Calculated properties

hybrid DFT (HSE06) gives MnNb₇ (space group I4/mmm) a lowest zone-centre optic mode frequency (negative when imaginary) of 115.3 cm-1.

GFN1-xTB (tight binding) predicts that Si (space group C2/m) (under biaxial strain of +3.6% in the (010) plane) has a lowest zone-centre optic mode frequency (negative when imaginary) of 98.31 cm-1.

DFT-PBEsol predicts that WTiO₅ (space group Pmc2₁) has a lowest zone-centre optic mode frequency (negative when imaginary) of 26.95 cm-1.

PET-OMat-S (machine-learned potential) gives Cr₂Zr₃C₂N₃ (space group I4mm) a lowest zone-centre optic mode frequency (negative when imaginary) of 37.94 cm-1.

DFT (LDA) predicts that cubic Laves phase Ni₂Pu has a lowest zone-centre optic mode frequency (negative when imaginary) of 91.32 cm-1.

SevenNet-0 (machine-learned potential) predicts that GaDyH₄F₂ (space group I4/mmm) has a lowest zone-centre optic mode frequency (negative when imaginary) of -362.9 cm-1.

SevenNet-0 (machine-learned potential) gives BaMgAg2Ta2O8 (space group P-3) a lowest zone-centre optic mode frequency (negative when imaginary) of -57.79 cm-1.

PET-OMat-S (machine-learned potential) predicts that GaAg₂Au₂ (space group C2/c) has a lowest zone-centre optic mode frequency (negative when imaginary) of 22.01 cm-1.

rev-vdW-DF2 gives ScCuTe₂ (space group P4̄m2) a lowest zone-centre optic mode frequency (negative when imaginary) of 74.46 cm-1.

hybrid DFT (HSE06) gives KNCO (space group R3m) a lowest zone-centre optic mode frequency (negative when imaginary) of 110.3 cm-1.

SevenNet-0 (machine-learned potential) predicts that TaTiCrC₃ (space group Imm2) has a lowest zone-centre optic mode frequency (negative when imaginary) of 118.1 cm-1.

rVV10 predicts that C₉H₉ClO₃ (space group P2₁) (P = 2 GPa) has a lowest zone-centre optic mode frequency (negative when imaginary) of 42.59 cm-1.